{"formula": "Ti₆SnBi₂", "sg": "P6̄2m", "xc": "DFT-PBEsol", "volume [Å³ per atom]": 19.3}
{"formula": "YIrGe₂", "sg": "Cmcm", "case": "pressurized to 6 GPa", "xc": "hybrid DFT (HSE06)", "volume [Å³ per atom]": 18.5}
{"formula": "Hg4MnSe4Te", "sg": "I-4", "xc": "DFT (r2SCAN)", "volume [Å³ per atom]": 29.6}
{"formula": "Co₅PdAl₆", "sg": "Cmmm", "case": "[010] axis strained uniaxially by +1.5%", "xc": "PET-OMat-S (machine-learned potential)", "volume [Å³ per atom]": 12.2}